{"compound": "SnPbGe₂Se₂S₂", "space_group": "#6", "method": "rVV10", "energy of mixing from SnPbGe2Se4 and SnPbGe2S4 in the Pm structure [meV/atom]": -10.52}